DFT results

With DFT-HSE06, we obtain for interstitial Al (Alᵢ) diffusion in anatase (TiO₂) (path: the lowest for long-range travel, charge +3) (remark: not checked against measurements) a lowest principal value of the saddle's elastic dipole less the ground state's orientation average (positive if it expands the crystal) of -3.4 eV, a middle principal value of the saddle's elastic dipole less the ground state's orientation average (positive if it expands the crystal) of -1.8 eV and a highest principal value of the saddle's elastic dipole less the ground state's orientation average (positive if it expands the crystal) of 4.4 eV.